m-hafnia, Hg-for-Hf substitution (Hg_Hf), M_tot = 1 μ_B at q = -3, M_tot = 0 μ_B at q = -4, metastable state at q = -3
functional: DD-r²SCAN
remark: one charge is never the lowest (negative U); it has rearranged away from the named sites; the host also self-traps holes; such values missed their lab check
emission FWHM at 0 K for hole capture in charge state -4: 0.46 eV